Relaxed structures from a DFT study of Ir on Al's site in Al4Sb3As (P-43m)

They can include metastable forms and reference structures, such as a clean host or a free molecule. Learned potentials proposed many of the starting structures, and made any amorphous part.

A periodic cell (Al23As6IrSb18, charge -4), relaxed in DD-RSH-CAM with forces of up to 0.11 eV/Å left:
48
Lattice="-6.0351 -6.0351 6.0351 -6.0351 6.0351 6.0351 -6.0351 0 -12.0703" pbc="T T T"
Sb -9 0.04 -9.089
Al -7.442 1.57 -7.554
Al -10.513 -1.445 -7.471
Al -10.661 4.614 -7.442
As -6.044 0.042 -6.064
As -11.982 -5.969 -5.981
As -12.06 0.001 -6.02
Sb -9.058 3.045 -6.024
Sb -9.176 -3.068 -5.936
Al -7.539 -1.468 -4.674
Ir -10.666 -4.594 -4.596
Al -10.62 1.511 -4.568
Al -4.576 1.453 -4.606
Al -13.451 4.632 -4.638
Al -13.491 -1.458 -4.482
Sb -11.972 -3.049 -3.089
Sb -6.093 -3.005 -3.005
Sb -15.093 0.033 -2.966
Sb -9.071 -0.011 -3.024
Sb -3.019 0.004 -3.032
Sb -12.075 3.05 -3.004
Sb -6.034 3.003 -3.014
Al -4.575 -1.489 -1.476
Al -10.721 -1.44 -1.463
Al -7.515 1.442 -1.464
Al -10.572 4.633 -1.489
Al -13.591 1.573 -1.379
Sb -9.065 -2.992 -0.019
As -12.12 0.048 0.046
As -6.031 -0.012 -0.008
Sb -9.077 2.986 0.022
Al -4.547 1.454 1.435
Al -7.502 -1.475 1.47
Al -13.606 -1.394 1.54
Al -10.655 1.468 1.498
Al -7.499 4.531 1.47
Sb -9.066 -0.003 3.042
Sb -15.2 0.099 2.959
Sb -6.016 2.985 3.009
Sb -6.029 -2.992 3.054
Al -7.423 -4.637 4.632
Al -10.612 -1.489 4.612
Al -13.593 1.382 4.552
Al -7.484 1.455 4.604
Sb -9.006 -3.015 6.043
As -12.073 -0.017 6.069
Sb -9.073 2.996 6.062
Al -10.627 1.443 7.54

A periodic cell (Al23As6IrSb18, charge -3, atomic moments summing to 0.7 μB), relaxed in DD-RSH-CAM:
48
Lattice="-6.0351 -6.0351 6.0351 -6.0351 6.0351 6.0351 -6.0351 0 -12.0703" pbc="T T T"
Sb -9.018 0.011 -9.058
Al -7.465 1.541 -7.518
Al -10.522 -1.486 -7.447
As -6.035 0.032 -6.052
As -12.052 -0.014 -6.017
Sb -9.057 3.041 -6.02
Sb -9.099 -3.09 -5.935
Ir -10.741 -4.557 -4.647
Al -7.513 -1.469 -4.648
Al -10.61 1.496 -4.568
Al -4.572 1.469 -4.602
Al -13.485 -1.481 -4.491
Sb -11.995 -3.048 -3.019
Sb -6.058 -2.999 -3.007
Sb -15.078 0.016 -2.98
Sb -9.058 -0.012 -3.024
Sb -3.016 0.007 -3.035
Sb -12.065 3.046 -3.019
Al -4.561 -1.481 -1.47
Al -10.675 -1.446 -1.45
Al -7.505 1.457 -1.474
Al -10.578 4.66 -1.521
Al -13.548 1.546 -1.407
Sb -9.039 -2.994 -0.008
As -18.065 -0.001 0.004
As -12.083 0.041 0.033
As -6.027 -0.007 -0.013
Sb -9.071 3.024 -0.013
Al -4.551 1.44 1.446
Al -7.481 -1.471 1.473
Al -13.592 -1.38 1.514
Al -10.629 1.484 1.478
Al -7.494 4.545 1.457
Sb -15.193 0.148 2.918
Sb -12.072 -3.009 3.009
Sb -9.052 0.003 3.03
Sb -6.02 2.983 2.998
Sb -6.019 -3.009 3.05
Al -13.572 1.408 4.541
Al -7.445 -4.631 4.612
Al -10.602 -1.482 4.599
Al -7.474 1.447 4.6
Al -4.608 4.591 4.597
Sb -9.012 -3.024 6.045
As -12.073 -0.008 6.047
Sb -9.061 2.992 6.056
Al -7.449 4.612 7.449
Al -10.613 1.438 7.524

A periodic cell (Al23As6IrSb18, atomic moments summing to 1.4 μB), relaxed in DD-RSH-CAM:
48
Lattice="-6.0351 -6.0351 6.0351 -6.0351 6.0351 6.0351 -6.0351 0 -12.0703" pbc="T T T"
Sb -9.062 -0.029 -9.019
Al -7.517 1.453 -7.469
Al -10.611 -1.518 -7.441
Sb -9.023 -3.129 -5.979
As -12.061 -0.017 -6.017
As -6.056 0.001 -6.023
Sb -9.066 3.033 -6.033
Ir -10.657 -4.59 -4.618
Al -13.496 -1.51 -4.565
Al -7.492 -1.485 -4.563
Al -10.603 1.464 -4.57
Al -4.591 1.476 -4.577
Sb -12.031 -3.104 -2.997
Sb -15.066 -0.024 -3.02
Sb -9.047 -0.009 -3.02
Sb -3.031 0.005 -3.032
Sb -12.069 3.033 -3.03
Al -10.591 -1.485 -1.463
Al -4.56 -1.457 -1.451
Al -13.496 1.441 -1.478
Al -7.495 1.473 -1.471
Al -10.641 4.642 -1.502
Sb -9.037 -3.011 0.02
As -12.039 0.001 -0.019
As -6.035 0.005 -0.006
Sb -9.061 3.062 -0.043
Al -13.548 -1.407 1.426
Al -10.595 1.48 1.442
Al -7.477 -1.455 1.472
Al -1.463 -1.446 1.458
Al -4.577 1.444 1.473
Al -7.499 4.579 1.452
Sb -12.095 -2.98 3.003
Sb -6.028 -3.032 3.027
Sb -9.046 0.01 3.015
Sb -15.117 0.142 2.955
Sb -12.042 3.027 3.024
Sb -6.04 3.015 3.012
Al -7.512 -4.578 4.564
Al -10.608 -1.457 4.576
Al -13.507 1.497 4.591
Al -7.484 1.454 4.586
As -6.035 -6.015 6.027
Sb -9.056 -3.028 6.038
As -12.071 0.003 6.033
Sb -9.046 3.013 6.047
Al -10.597 1.449 7.501
Al -10.621 -1.451 10.607

A periodic cell (Al23As6IrSb18, charge -1, atomic moments summing to 2.1 μB), relaxed in DD-RSH-CAM:
48
Lattice="-6.0351 -6.0351 6.0351 -6.0351 6.0351 6.0351 -6.0351 0 -12.0703" pbc="T T T"
Sb -9.04 0.003 -9.058
Al -10.586 -1.463 -7.481
Al -7.476 1.484 -7.511
As -12.053 -6.024 -6.024
Sb -9.076 -3.034 -6.007
As -12.064 0.002 -6.031
As -6.033 0.005 -6.044
Sb -9.05 3.022 -6.039
Ir -10.626 -4.593 -4.594
Al -13.511 -1.465 -4.554
Al -7.504 -1.465 -4.598
Al -10.605 1.473 -4.574
Al -4.576 1.461 -4.588
Sb -12.037 -3.036 -3.044
Sb -6.04 -3.013 -3.016
Sb -15.084 0.001 -3.006
Sb -9.05 -0.003 -3.018
Sb -3.018 0.003 -3.026
Sb -12.072 3.022 -3.019
Al -10.627 -1.464 -1.468
Al -4.57 -1.467 -1.463
Al -7.495 1.463 -1.463
Al -10.6 4.589 -1.475
Al -13.541 1.485 -1.441
Sb -9.047 -3.011 -0.004
As -12.074 0.004 0.003
As -6.031 0 -0.004
Sb -9.056 3.017 0.003
Al -7.489 -1.465 1.463
Al -13.545 -1.445 1.472
Al -10.618 1.46 1.462
Al -4.562 1.457 1.454
Al -7.492 4.569 1.46
Sb -12.066 -3.016 3.015
Sb -6.033 -3.016 3.028
Sb -15.112 0.025 2.996
Sb -9.052 0.001 3.02
Sb -6.028 3.008 3.011
Al -7.479 -4.598 4.586
Al -10.606 -1.466 4.583
Al -13.543 1.444 4.563
Al -7.488 1.458 4.582
Al -4.588 4.583 4.588
Sb -9.038 -3.017 6.033
As -12.071 0.001 6.039
Sb -9.056 3.008 6.043
Al -10.611 1.453 7.508
Al -7.48 4.584 7.478

A periodic cell (Al23As6IrSb18, charge -1, atomic moments summing to 1.8 μB), relaxed in HSE06 with forces of up to 0.10 eV/Å left:
48
Lattice="-6.0351 -6.0351 6.0351 -6.0351 6.0351 6.0351 -6.0351 0 -12.0703" pbc="T T T"
Sb -9.041 0 -9.054
Al -10.589 -1.461 -7.463
Al -7.461 1.478 -7.512
Al -10.622 4.593 -7.469
As -12.058 -6.029 -6.029
Sb -9.092 -3.055 -5.978
As -12.066 0 -6.033
As -6.03 0.011 -6.047
Sb -9.043 3.016 -6.036
Ir -10.643 -4.612 -4.613
Al -13.492 -1.463 -4.555
Al -7.497 -1.453 -4.612
Al -10.615 1.462 -4.582
Al -4.579 1.452 -4.594
Al -13.501 4.593 -4.591
Sb -12.003 -3.057 -3.059
Sb -6.053 -3.014 -3.017
Sb -15.082 -0.001 -3.009
Sb -9.052 -0.006 -3.02
Sb -3.011 0.007 -3.022
Sb -12.07 3.017 -3.01
Al -10.641 -1.452 -1.459
Al -4.577 -1.461 -1.46
Al -7.488 1.45 -1.457
Al -10.606 4.608 -1.475
Al -13.542 1.477 -1.427
Sb -9.05 -3.015 -0.014
As -12.076 0.012 0.008
As -6.029 -0.004 -0.004
Sb -9.062 3.015 -0.006
Al -4.57 1.449 1.448
Al -7.484 -1.46 1.451
Al -13.546 -1.425 1.466
Al -10.626 1.455 1.46
Al -7.489 4.573 1.451
Sb -12.074 -3.017 3.007
Sb -6.029 -3.01 3.03
Sb -9.051 -0.001 3.02
Sb -15.131 0.058 2.978
Sb -6.023 3.016 3.014
Al -7.468 -4.596 4.598
Al -10.616 -1.461 4.588
Al -13.533 1.428 4.574
Al -7.48 1.455 4.588
Sb -9.037 -3.011 6.04
As -12.066 -0.004 6.045
Sb -9.052 3.016 6.047
Al -10.617 1.449 7.501
